crystal & case & functional & remark & Gibbs energy of the reactant complex relative to the separated reactants (25 °C) [kJ/mol] & Gibbs energy of the first intermediate relative to the separated reactants (adduct, 25 °C) [kJ/mol] & Gibbs energy of the second transition state relative to the separated reactants (H transfer, 25 °C) [kJ/mol] & Gibbs energy of the second intermediate relative to the separated reactants (adduct, 25 °C) [kJ/mol] & Gibbs energy of the third intermediate relative to the separated reactants (adduct, 25 °C) [kJ/mol] & Gibbs energy of the fourth intermediate relative to the separated reactants (adduct, 25 °C) [kJ/mol] \\
\hline
H3O⁺-assisted cleavage of the Si–N bond of Si(NH2)2F-N(SiH3)2 (a Si3N4 model cluster) by H3PO4 in water & 3 additional explicit water molecules, 1 M preassociated etchant, associative pathway & ωB97M-V/SMD//B3LYP-D4 & this method missed its lab check & -4.6 & -28.2 & -26.7 & -61.8 & -88.5 & -82.5 \\